Simulation summary

According to r²SCAN, CaLa2CSn (P4/mmm, no. 123) has a V/N of 27.4 A^3/atom.
At the GFN1-xTB (tight binding) level, InGa2N3 (Imm2, no. 44) (+2% biaxial strain in the (100) plane) shows a V/N of 14.5 A^3/atom.
At the PBEsol level, CdZn2Se2S (Cc, no. 9) shows a V/N of 23.0 A^3/atom.
At the optB88-vdW level, YAgAs (P-6m2, no. 187) shows a V/N of 21.9 A^3/atom.
According to r²SCAN, Cd2Pb2SeTe3 (P3m1) has a V/N of 39.0 A^3/atom.
According to PET-MAD-S 1.6 (machine-learned potential), TiVPd2Si4 (P4/mmm, no. 123) has a V/N of 13.5 A^3/atom.
According to SCAN+rVV10, BaCaBiH (P-6m2, no. 187) has a V/N of 28.9 A^3/atom.
According to MACE-MPA-0 (machine-learned potential), VMnRu2 (P4/mmm) has a V/N of 13.6 A^3/atom.